First-principles data

1. cluster of 3 Ti atoms on the clean W termination of WC(0001), lowest flat-lying form: r2SCAN+rVV10 r_min(Ti-Ti) within the cluster 2.98 Å, min. distance to a surface tungsten atom 2.68 Å, net Bader charge of the cluster 1.97 e, sum of the Hirshfeld spin moments of the cluster atoms 1.5 μB, adhesion energy from a single-point free-cluster reference at the supported geometry (positive if bound) 11.36 eV
2. β-Si3N4(0001) with 6.0 Si-H and 6.0 NH per nm², etch step (*N)2(*NH)SiH + HF(g) + H2O(g) → (*N)2(*NH)SiF + H2(g) + H2O(g) (HF replacing H, with H2O as the proton's relay), 1.50 nm² cell: r2SCAN+rVV10 q_Bader(Si, reacting atom) at the TS 3.19 e, q_Bader(F, reacting atom) at the TS -0.86 e, q_Bader(O, reacting atom) at the TS -1.16 e
3. reduced-density amorphous InGaZnO4 (ρ = 5.53 g cm⁻³), Zn atom (bonded to 4 O at 1.86 to 2.06 Å), defect-free, quenched sample 3: LAK on r2SCAN geometries (remark: such values missed their lab check; a learned potential made the glass) ⁶⁷Zn C_Q -28.2 MHz
4. amorphous HfO2 with 6.7 OH per 100 Å² of surface, reaction TiCl4 → TiCl3* + Cl*, 1.19 nm² cell, gas at 10 Pa: transition-state theory on optB88-vdW//r2SCAN+rVV10 (remark: r2SCAN+rVV10 missed its lab check on sticking probabilities; a lower path may exist; a proton moves first, over the path's highest saddle; includes a surface proton's move; one patch of a glass that a learned potential made; other bonds change too; the adsorbed molecule has a nearly broken bond; the product can fall back, so it assumes a further step that takes 1 s) log₁₀ of the net reaction rate per surface site (s⁻¹) at 150 °C, side reactions ignored -4.8, log₁₀ of the net reaction rate per surface site (s⁻¹) at 250 °C, side reactions ignored -3.9, log₁₀ of the net reaction rate per surface site (s⁻¹) at 350 °C, side reactions ignored -3.4, log₁₀ of the net reaction rate per surface site (s⁻¹) at 450 °C, side reactions ignored -4.3
5. Zr2Al (space group I4/mcm): r2SCAN+SOC (remark: not checked against measurements) λ 0.547, transport electron-phonon coupling constant λtr along a 0.553, λtr along the c axis 0.592, logarithmically averaged phonon energy ħω_log 15.3 meV
6. Mo (space group Im-3m), exchange of a solute W atom with a neighboring Mo vacancy, 2.73 Å jump with fractional vector 0.5, 0.5, 0.5: PBEsol + a wind-force scattering model (remark: the same calculation in r2SCAN missed its lab check; the scattering model may not suit this case; its sign is often wrong in transition metals) electron-wind coefficient K = Z*_wind ρ for current along the jump (negative for a push along the electron flow) 83 micro-ohm cm
7. reaction Rh(cod)* → Rh* + cod* on Rh(211), cod: 1,5-cyclooctadiene: rev-vdW-DF2 (remark: this method puts whole depositions too far uphill) energy change of the surface reaction, each species adsorbed on its own 0.19 eV
8. otherwise H-covered AlN(0001), reaction NH2* + H* → NH3(g) (recombinative desorption) at two neighbouring top atoms (Al-NH2 and Al-H), H on three top atoms in four, 1.00 nm² cell: r2SCAN+rVV10 (remark: not checked against measurements; the path was followed in a higher electronic state; the surface rearranged as it relaxed) reaction energy (to the adsorbed products, before desorption) 1.81 eV, desorption energy of the gas-phase product 2.40 eV
9. amorphous phosphosilicate with a 1:8 phosphorus-to-silicon atom ratio (represented by Si32P4O74), reaction Si-O + HBr → Si-Br + H-O of one molecule with one Si-O bond, at one 1.63 Å bond picked for a low transition state, with the attacked Si bonded to 4 O, and the leaving O to 2 Si at an angle of 126° to the bond, with the molecule beside it, before it reacts: r2SCAN+rVV10 (remark: the glass is a bond-switching model) separation between the Si under attack and the departing O 1.62 Å, Si–Br_mol distance at the attacked Si 3.99 Å, distance d(Br–H) between the molecule's Br and the H being transferred 1.45 Å, leaving O–transferred H separation 4.38 Å
10. gas-phase reaction MoO2Cl2 → MoOCl2 + O: r2SCAN-D4//PBE0-D3(BJ) (remark: not checked against measurements) reaction enthalpy at 298 K 624.8 kJ/mol
11. low-cristobalite SiO2(101) surface with 4.9 F per 100 Å², etch step (*O)2SiF2 + CHF3(g) → (*O)SiF3 + *OCHF2 (CHF3 breaking the Si-O back bond; once the site has reacted with 1 HF), 1.63 nm² cell: r2SCAN+rVV10 (remark: charges from the smooth valence density) transition-state Bader charge summed over all atoms of the incoming gas -0.05 e, net Bader charge on the atoms originating from the gas, with the products adsorbed -0.25 e
12. the aqueous cleavage of the Si-N bond of Si(NH2)3-NHBH2 (a cluster model of SiBN) by H3PO4, 3 further explicit waters, etchant at 1 mol/L, associative path: ωB97M-V/SMD//B3LYP-D4 (remark: this method missed its lab check; probably overstates the barrier, as another protonated group would leave first; ωB97M-V's Si-N barriers are far below those from measured etch rates) contribution of the gas-phase electronic energy to Δ‡G at T = 25 °C 205.1 kJ/mol, implicit-solvent correction to the activation free energy at 25 °C -94.6 kJ/mol, ΔZPE‡ at 25 °C -12.1 kJ/mol, thermal enthalpy component of the free energy barrier at 25 °C -1.4 kJ/mol, contribution of the entropy of activation to ΔG‡ at 25 °C (−TΔS‡) 2.4 kJ/mol
13. monoclinic (P21/c) HfO2 with Si on 6.25% of the cation sites, clamped to the polar phase's (111) plane at +1% biaxial strain, in its own lowest orientation, one quasi-random Hf30Si2O64 cell: HSE06 on r2SCAN+rVV10 geometries (remark: not checked against measurements; the monoclinic phase is strongly distorted) relative energy with respect to the ferroelectric Pca2_1 film -16.0 meV per formula unit
14. CaCu2Si2 (space group I4/mmm), r2SCAN structure: LAK + Boltzmann transport with a constant relaxation time (remark: the same calculation in r2SCAN missed its lab check on Hall coefficients for a constant mean free path) 295 K ordinary Hall coeff. (low field, B along a, − for electrons, + for holes) 0.213 ×10⁻¹⁰ m³/C, ordinary Hall resistivity per unit field ρH/B at 295 K for weak B along c (negative for electron-like conduction) -0.695 ×10⁻¹⁰ m³/C, ordinary Hall effect (OHE) coefficient averaged over orientations at 295 K (weak field, negative for electrons) -0.089 ×10⁻¹⁰ m³/C
15. V_OH defect (one H inside an O vacancy) in a-In-Ga-Zn-O with In:Ga:Zn = 3:2:1, charge -1, with H bonded to Zn at 1.66 Å, Ga at 1.74 Å, and 2.50 Å from the nearest O: DFT (r2SCAN) (remark: a learned potential made the glass; this method's wavenumbers just missed their lab check) highest harmonic wavenumber of H 1420 cm-1, H Bader charge -0.48 e
16. free-standing ZrO2 slab (parent phase: cubic Fm-3m, orientation: (111), cation layers: 5), with 2 H2O taken up on each face per 45 Å² cell: r2SCAN+rVV10 (remark: not checked against measurements; the film left that phase as it relaxed, and what it became depends on the search) surface excess energy per unit area relative to the parent crystal and gaseous H2O at 0 K, averaged over both sides 0.146 J/m², energy with respect to the bulk monoclinic (P21/c) phase and isolated H2O at 0 K 178.8 meV per cation